DFT results

1. Cu3Al in Pmmn: r²SCAN average energy of a set of vacancies 1.13 eV